First-principles data

[r²SCAN] InGaZnO₄ with an amorphous structure, O atom (bonded to 2 Ga and 1 Zn at 1.93 to 1.97 Å), quenched structure 4, no defects (remark: such values missed their lab check; a learned potential made the glass): ¹⁷O quadrupole coupling C_Q (eQV_zz/h) = 5.38 MHz, asymmetry parameter of the nuclear quadrupole interaction = 0.50